We ran DFT (r2SCAN) on Pb_Sn in ordered Sn₀.₁₂₅Ge₀.₂₅Si₀.₆₂₅ (Amm2) (1 in 4) and found that its lattice constant a is 3.978 Å, its lattice constant b is 8.008 Å, its lattice constant c is 11.30 Å, its mean distance from the doped site to its 4 nearest neighbours is 2.596 Å and its change in volume per atom is 0.497 %.

When Hf_Zr in ZrI₂Cl (Ama2) (1 in 8) is calculated with r2SCAN+D3(BJ), the lattice constant a is 6.331 Å, the lattice constant b is 7.297 Å, the lattice constant c is 12.40 Å, the mean distance from the doped site to its 8 nearest neighbours is 2.861 Å and the change in volume per atom is -0.133 %.

We ran r2SCAN+rVV10 on Te substituting for Se in PdSe2 (P21/c) (3.12% Te) and found that its lattice constant a is 4.190 Å, its lattice constant b is 5.738 Å, its lattice constant c is 5.896 Å, its mean distance from the doped site to its 3 nearest neighbours is 2.573 Å and its change in volume per atom is 0.738 %.

We ran DFT (r2SCAN) on Re_Si in SiO₂ (P6₃22) (8.33% Re) and found that its lattice constant a is 5.040 Å, its lattice constant c is 8.726 Å, its mean distance from the doped site to its 4 nearest neighbours is 1.895 Å and its change in volume per atom is 2.022 %.

We ran DFT (r2SCAN) on intermetallic LaPdGa₂Al₄ (P4/mmm) and found that its lattice constant a is 4.289 Å and its lattice constant c is 8.191 Å.

We ran DFT (r2SCAN) on Cd_In in zirconium indium germanide (Zr₄InGe) (P4/mcc) (12.5% Cd) and found that its lattice constant a is 6.811 Å, its lattice constant c is 5.549 Å, its mean distance from the doped site to its 10 nearest neighbours is 2.964 Å and its change in volume per atom is -0.091 %.

We ran r2SCAN+rVV10 on NbMo2Se2Te4 (P3m1) and found that its lattice constant a is 3.514 Å and its lattice constant c is 21.19 Å.

When InGa₇As₃Sb₅ (Pm) is calculated with DFT (r2SCAN), the lattice constant a is 6.985 Å, the lattice constant b is 4.234 Å and the lattice constant c is 14.72 Å.

When Ni substituting for Pt (4-fold site) in Ca2Pt3AlSi4 (C222) (1 in 9) is calculated with DFT-PBEsol, the lattice constant a is 5.747 Å, the lattice constant b is 5.768 Å, the lattice constant c is 10.33 Å, the mean distance from the doped site to its 4 nearest neighbours is 2.443 Å and the change in volume per atom is -0.816 %.

When intermetallic Mg₃Y₃Au₂Ag (P6̄2m) is calculated with DFT (r2SCAN), the lattice constant a is 7.652 Å, the lattice constant c is 4.056 Å, the density is 6.792 g/cm³, the mean distance to the nearest neighbour is 2.907 Å and the mean distance from Mg to its 12 nearest neighbours is 3.189 Å.

We ran DFT (r2SCAN) on P_O (next to 3 Mg and 1 Zn) in ordered Mg₀.₅Zn₀.₅O (Pmc2₁) (1 in 16) and found that its lattice constant a is 3.251 Å, its lattice constant b is 11.61 Å, its lattice constant c is 5.231 Å, its mean distance from the doped site to its 4 nearest neighbours is 2.367 Å and its change in volume per atom is 4.419 %.

We ran DFT (r2SCAN) on intermetallic TiTa₆Nb₂ (P3̄m1) and found that its lattice constant a is 4.646 Å, its lattice constant c is 8.623 Å, its density is 13.59 g/cm³, its mean distance to the nearest neighbour is 2.824 Å and its shortest distance between two atoms is 2.809 Å.

We ran DFT (r2SCAN) on Zn substituting for Cu in Ca2CuO3 (Immm) (1 in 5) and found that its lattice constant a is 3.243 Å, its lattice constant b is 3.794 Å, its lattice constant c is 12.17 Å, its mean distance from the doped site to its 4 nearest neighbours is 1.957 Å and its change in volume per atom is 0.669 %.

We ran DFT (r2SCAN) on intermetallic WPd₈ (I4/mmm) and found that its lattice constant a is 8.274 Å, its lattice constant c is 3.925 Å, its density is 12.79 g/cm³, its mean distance to the nearest neighbour is 2.695 Å and its shortest distance between two atoms is 2.676 Å.

We ran DFT (r2SCAN) on Si_As (next to 1 Al and 3 In) in InAlAsSb (P3m1) (1 in 8) and found that its lattice constant a is 4.300 Å, its lattice constant c is 14.35 Å, its mean distance from the doped site to its 4 nearest neighbours is 2.520 Å and its change in volume per atom is -0.329 %.

We ran DFT (r2SCAN) on O substituting for N (site 4 of 4) in Ta7NbN4 (P3m1) (1 in 16) and found that its lattice constant a is 3.077 Å, its lattice constant c is 19.61 Å, its mean distance from the doped site to its 6 nearest neighbours is 2.236 Å and its change in volume per atom is -0.001 %.

We ran DFT (r2SCAN) on Hf_Ta in intermetallic Ta₂W₃Mo₂ (C2/m) (1 in 8) and found that its lattice constant a is 4.562 Å, its lattice constant b is 3.186 Å, its lattice constant c is 15.97 Å, its mean distance from the doped site to its 8 nearest neighbours is 2.807 Å and its change in volume per atom is 0.507 %.

When intermetallic Mg₂ZrRh (P4mm) is calculated with DFT (r2SCAN), the lattice constant a is 3.238 Å, the lattice constant c is 7.423 Å, the density is 5.181 g/cm³, the mean distance to the nearest neighbour is 2.837 Å and the shortest distance between two atoms is 2.728 Å.

When tantalum vanadium carbide (TaV₅C₆) (C2/m) is calculated with DFT (r2SCAN), the lattice constant a is 5.158 Å, the lattice constant b is 8.936 Å, the lattice constant c is 5.151 Å, the density is 7.532 g/cm³, the mean distance to the nearest neighbour is 2.066 Å and the β of the conventional cell is 109.5 °.

When Ta_Nb in Hf₂NbS₃Te₃ (P3m1) (1 in 4) is calculated with r2SCAN+D3(BJ), the lattice constant a is 3.694 Å, the lattice constant c is 19.16 Å and the change in volume per atom is 0.413 %.

When Sb substituting for Sn (site 3 of 3) in TiSn3S6Se2 (P3m1) (1 in 12) is calculated with r2SCAN+D3(BJ), the lattice constant a is 3.654 Å, the lattice constant c is 23.89 Å, the mean distance from the doped site to its 6 nearest neighbours is 2.659 Å and the change in volume per atom is 0.185 %.

We ran DFT (r2SCAN) on Mn2V2O7 (P-1) and found that its lattice constant a is 4.994 Å, its lattice constant b is 5.405 Å and its lattice constant c is 5.405 Å.

When As_S in a sheet of Re₂SSeTe₂ (1 in 6) is calculated with DFT (r2SCAN), the lattice constant a is 6.780 Å, the lattice constant b is 7.007 Å, the height between the outermost atoms is 3.657 Å, the mean distance from the doped site to its 3 nearest neighbours is 2.497 Å and the change in area per atom is -0.366 %.

We ran DFT (r2SCAN) on Sn_Hf (site 2 of 2) in ordered Hf₀.₆Ti₀.₄N (I4/mmm) (1 in 15) and found that its lattice constant a is 3.137 Å, its lattice constant c is 22.24 Å, its mean distance from the doped site to its 6 nearest neighbours is 2.197 Å and its change in volume per atom is 0.494 %.

We ran DFT (r2SCAN) on Zn_Ga (8-fold site) in intermetallic Au₈Ga₃Sn₂ (C2/m) (1 in 6) and found that its lattice constant a is 13.82 Å, its lattice constant b is 7.816 Å, its lattice constant c is 5.063 Å, its mean distance from the doped site to its 8 nearest neighbours is 2.764 Å and its change in volume per atom is -0.297 %.

We ran DFT-PBEsol on Cr_Fe in intermetallic MnFe₂Pt₂Ni₅ (C2/m) (1 in 6) (remark: doubtful) and found that its lattice constant a is 8.023 Å, its lattice constant b is 3.633 Å, its lattice constant c is 8.111 Å, its mean distance from the doped site to its 12 nearest neighbours is 2.534 Å and its change in volume per atom is -0.468 %.

We ran DFT (r2SCAN) on Hg_Ag in chromium silver selenide (CrAg₃Se₄) (P4̄3m) (1 in 12) and found that its lattice constant a is 6.232 Å, its mean distance from the doped site to its 4 nearest neighbours is 2.657 Å and its change in volume per atom is 1.058 %.

When Ga2Se3 (C2/m) is calculated with r2SCAN+D3(BJ), the lattice constant a is 13.48 Å, the lattice constant b is 3.691 Å and the lattice constant c is 10.17 Å.

We ran DFT (r2SCAN) on intermetallic Sr₂Ni (P1̄) and found that its lattice constant a is 4.169 Å, its lattice constant b is 6.954 Å, its lattice constant c is 8.199 Å, its density is 3.442 g/cm³, its mean distance to the nearest neighbour is 2.743 Å and its mean distance from Sr to its 3 nearest neighbours is 3.107 Å.

When Ca_Ba in potassium barium antimonide (KBaSb) (P6₃/mmc) (1 in 12) is calculated with DFT (r2SCAN), the lattice constant a is 5.998 Å, the lattice constant c is 7.422 Å, the mean distance from the doped site to its 11 nearest neighbours is 3.668 Å and the change in volume per atom is -1.431 %.

We ran DFT (r2SCAN) on Hf_Ti (4-fold site) in barium titanium oxide (BaTi₄O₆) (P4/mmm) (1 in 12) and found that its lattice constant a is 4.032 Å, its lattice constant c is 8.272 Å, its mean distance from the doped site to its 4 nearest neighbours is 2.102 Å and its change in volume per atom is 1.638 %.

When Ta2Nb5N7 (P-6m2) is calculated with DFT (r2SCAN), the lattice constant a is 2.948 Å and the lattice constant c is 20.16 Å.